Calculated properties

* solid Gd(hmds)(C5Me5)2, molecular crystal, space group P-3, 6 formula units per primitive cell, hypothetical packing copied from the La analogue: rev-vdW-DF2 (remark: this method missed its lab check on differences between like compounds; this functional's sublimation energies depend on the pseudopotentials) E_sub (no ZPE or thermal corrections) 148.1 kJ mol⁻¹, sublimation enthalpy at 298 K from the static energy with a −2RT correction 143.2 kJ mol⁻¹, E(unrelaxed isolated molecule) − E(crystal per molecule) 157.2 kJ mol⁻¹, energy change on relaxing an isolated molecule from its crystal geometry -9.0 kJ mol⁻¹
* Mo/o-Hf0.5Zr0.5O2/Mo stack in short circuit ((001)-oriented Pca2_1 film, (110)-oriented metal), 8 cation planes thick, ordered alloy, bcc Mo strained to fit the film, abrupt single-domain model, polarization counted from cubic fluorite, polarized from bottom to top, with one added O atom between cation planes 1 and 2 from the bottom, one per 79 Å², neutral cell: PBEsol on r2SCAN+rVV10 geometries (remark: not checked against measurements; the defect may be spread over several sites) added-O formation energy with O2 at 0 K as reference, no corrections -2.10 eV